Task: estimate the DFT-PBEsol result for a (100) slab of ScMnSi in P4/nmm (t_film = 3.7 Å).
Answer: E_vac − E_F 3.70 eV